monoclinic zirconia, migration of the S_O–V_O pair, path: the lowest for long-range travel within one plane, charge +2 by r2SCAN (remark: a rival form or path lies close; not checked against measurements) -> activation volume for migration (positive when the barrier increases with pressure) 3.0 Å³, biaxial strain sensitivity of the activation energy for migration, (001) plane, tension positive 4 meV/%, strain derivative of the migration barrier for uniaxial stress along [100] (tensile strain positive) 46 meV/%
gas-phase reaction Mo(OMe)4 → Mo(OMe)3 + OMe by a collision-limit estimate on PBE0-D3(BJ) (remark: not checked against measurements; a ground state's spin is unsure) -> log10 of the upper-bound first-order rate constant (s⁻¹) in the high-pressure limit at 200 °C -11.6, log10 of the upper-bound first-order rate constant (s⁻¹) in the high-pressure limit at 300 °C -6.1, log10 of the upper-bound first-order rate constant (s⁻¹) in the high-pressure limit at 400 °C -2.3